Calculated properties

[r²SCAN+rVV10] WO3 (amorphous), reaction W-O + H2 → W-H + H-O of one molecule with one W-O bond, at one 1.69 Å bond picked as typical, with the attacked W bonded to 5 O, and the leaving O to 1 W, before the molecule comes (remark: a learned potential made the glass; its cells are open ones, with large voids): Bader charge on W at the site of attack = 2.98 e, atoms-in-molecules (AIM) net charge of the leaving oxygen = -0.78 e